{"formula": "BaLaSb", "sg": "I4/mmm, No. 139", "xc": "r²SCAN+rVV10", "theoretical Eg [eV]": 0.00}
{"formula": "GeLi6O9Si2", "sg": "Cmc2_1, No. 36", "xc": "DD-r²SCANH with spin-orbit coupling", "theoretical Eg [eV]": 8.61}
{"formula": "IrLu2Pd", "sg": "Fm-3m, No. 225", "xc": "PBEsol", "theoretical Eg [eV]": 0.00}
{"formula": "BiIn5Pt3", "sg": "P3m1, No. 156", "xc": "r²SCAN+rVV10", "theoretical Eg [eV]": 0.00}